P63/mmc MoS2(0001) on Pnma SrCaGe(001) by r²SCAN+rVV10 with HSE06 band edges => barrier height for holes going from MoS2 to SrCaGe -0.991 eV, barrier height for electrons going from SrCaGe to MoS2 -0.401 eV
monoclinic Ga2Se3(010)/cubic BaF2(110) interface by r²SCAN+rVV10 with HSE06 band edges => barrier height for holes going from Ga2Se3 to BaF2 3.85 eV, barrier height for electrons going from BaF2 to Ga2Se3 -2.93 eV
trigonal MgBe2N2(10-11)/cubic CdS(100) interface by r²SCAN+rVV10 with HSE06 band edges => barrier height for holes going from MgBe2N2 to CdS 0.583 eV, barrier height for electrons going from CdS to MgBe2N2 3.90 eV
monoclinic TiS3(001)/TiO2(100) [P4_2/mnm] interface by r²SCAN+rVV10 with HSE06 band edges => barrier height for holes going from TiS3 to TiO2 2.42 eV, barrier height for electrons going from TiO2 to TiS3 0.131 eV
orthorhombic RuAs2(010)/cubic Si(110) interface, fit 3 by r²SCAN+rVV10 with HSE06 band edges => barrier height for holes going from RuAs2 to Si -0.635 eV, barrier height for electrons going from Si to RuAs2 -0.753 eV
orthorhombic HfGeTe4(010)/TiO2(112) [I4_1/amd] interface by r²SCAN+rVV10 with HSE06 band edges => barrier height for holes going from HfGeTe4 to TiO2 3.33 eV, barrier height for electrons going from TiO2 to HfGeTe4 0.385 eV
cubic BP(111)B/hexagonal MoS2(0001) interface by r²SCAN+rVV10 with HSE06 band edges => barrier height for holes going from BP to MoS2 0.594 eV, barrier height for electrons going from MoS2 to BP 1.10 eV
orthorhombic Si2CN4(100)/columbite MgNb2O6(010) interface by r²SCAN+rVV10 with HSE06 band edges => barrier height for holes going from Si2CN4 to MgNb2O6 1.32 eV, barrier height for electrons going from MgNb2O6 to Si2CN4 1.90 eV
cubic GaAs(100)/orthorhombic BaZnOS(010) interface by r²SCAN+rVV10 with HSE06 band edges => barrier height for holes going from GaAs to BaZnOS 1.94 eV, barrier height for electrons going from BaZnOS to GaAs -0.134 eV
P63/mmc SrIn2P2(10-10) on P4mm BaTiO3(210) by r²SCAN+rVV10 with HSE06 band edges => barrier height for holes going from SrIn2P2 to BaTiO3 3.46 eV, barrier height for electrons going from BaTiO3 to SrIn2P2 1.18 eV
hexagonal BeO(0001)A/rhombohedral MoS2(0001) interface by r²SCAN+rVV10 with HSE06 band edges => barrier height for holes going from BeO to MoS2 -1.87 eV, barrier height for electrons going from MoS2 to BeO 6.32 eV
cubic SrSe(100)/tetragonal Sr2TiO4(001) interface by r²SCAN+rVV10 with HSE06 band edges => barrier height for holes going from SrSe to Sr2TiO4 0.840 eV, barrier height for electrons going from Sr2TiO4 to SrSe 0.246 eV
P-3m1 CaCd2Sb2(01-11) on Fm-3m MgO(100), fit 2 by r²SCAN+rVV10 with HSE06 band edges => barrier height for holes going from CaCd2Sb2 to MgO 2.03 eV, barrier height for electrons going from MgO to CaCd2Sb2 -4.08 eV
I41/amd YPO4(100) on P-3m1 La2O2Se(0001) by r²SCAN+rVV10 with HSE06 band edges => barrier height for holes going from YPO4 to La2O2Se -2.95 eV, barrier height for electrons going from La2O2Se to YPO4 1.66 eV
hexagonal GdInO3(10-10)/cubic LaP(100) interface by r²SCAN+rVV10 with HSE06 band edges (remark: 4f levels left out) => barrier height for holes going from GdInO3 to LaP -3.04 eV, barrier height for electrons going from LaP to GdInO3 0.431 eV
cubic ScN(100)/cubic HfPdSn(100) interface by r²SCAN+rVV10 with HSE06 band edges => barrier height for holes going from ScN to HfPdSn -0.231 eV, barrier height for electrons going from HfPdSn to ScN 0.112 eV